First-principles data

compound, symmetry, method, result
KTl₂NpBr₆ (potassium thallium neptunium bromide), "P2₁/c, no. 14", r²SCAN+U, number of 5f electrons per neptunium atom in filled states 4.2; centre of gravity of the occupied Np 5f states with respect to the top of the valence band -0.32 eV; number of 4p electrons per bromine atom in filled states 5.4; centre of gravity of the occupied Br 4p states with respect to the top of the valence band -2.35 eV
LaPd4In6, P-6m2, r²SCAN, number of 5d electrons per lanthanum atom in filled states 2.0; mean energy of the filled lanthanum 5d states measured from the Fermi level -2.19 eV; number of 4f electrons per lanthanum atom in filled states 0.1; mean energy of the filled lanthanum 4f states measured from the Fermi level -1.59 eV; number of 4d electrons per palladium atom in filled states 9.3; mean energy of the filled palladium 4d states measured from the Fermi level -3.22 eV
Cu2CdSnSe2S2, C2, r²SCAN, number of 3d electrons per copper atom in filled states 9.8; centre of gravity of the occupied Cu 3d states with respect to the top of the valence band -1.82 eV; number of 4d electrons per cadmium atom in filled states 10; centre of gravity of the occupied Cd 4d states with respect to the top of the valence band -8.96 eV; number of 5s electrons per tin atom in filled states 1.3; centre of gravity of the occupied Sn 5s states with respect to the top of the valence band -8.80 eV
ScRhIrSi₂ (scandium rhodium iridium silicide), "I-4m2, no. 119", r²SCAN, number of 3p electrons per silicon atom in filled states 2.9; mean energy of the filled silicon 3p states measured from the Fermi level -4.52 eV
Cs₂CoP₄O₁₂, "P2₁/c, no. 14", r²SCAN+U, number of 5p electrons per cesium atom in filled states 6.0; centre of gravity of the occupied Cs 5p states with respect to the top of the valence band -6.70 eV; number of 3d electrons per cobalt atom in filled states 7.2; centre of gravity of the occupied Co 3d states with respect to the top of the valence band -2.05 eV; number of 3p electrons per phosphorus atom in filled states 1.1; centre of gravity of the occupied P 3p states with respect to the top of the valence band -6.37 eV
intermetallic ZrTa₂Ga₄, "I4/mmm, no. 139", r²SCAN, number of 4d electrons per zirconium atom in filled states 3.0; mean energy of the filled zirconium 4d states measured from the Fermi level -2.01 eV; number of 5d electrons per tantalum atom in filled states 4.2; mean energy of the filled tantalum 5d states measured from the Fermi level -2.48 eV; number of 4s electrons per gallium atom in filled states 1.0; mean energy of the filled gallium 4s states measured from the Fermi level -7.44 eV
Pt3As2, C2/c, r²SCAN, number of 5d electrons per platinum atom in filled states 8.8; mean energy of the filled platinum 5d states measured from the Fermi level -3.65 eV; number of 4s electrons per arsenic atom in filled states 1.7; mean energy of the filled arsenic 4s states measured from the Fermi level -11.59 eV; number of 4p electrons per arsenic atom in filled states 3.3; mean energy of the filled arsenic 4p states measured from the Fermi level -4.64 eV
intermetallic Mg₆PtAg₂, "P-3m1, no. 164", r²SCAN, number of 5d electrons per platinum atom in filled states 9.5; mean energy of the filled platinum 5d states measured from the Fermi level -3.11 eV; number of 4d electrons per silver atom in filled states 9.9; mean energy of the filled silver 4d states measured from the Fermi level -5.46 eV